Calculations on decomposition of adsorbed RhH(PF3)4 to adsorbed RhH(PF3)3 and adsorbed PF3 on Al/Rh-terminated RhAl(110) with rev-vdW-DF2 (remark: this method puts whole depositions too far uphill) yield a reaction energy (each species adsorbed separately) of -3.12 eV.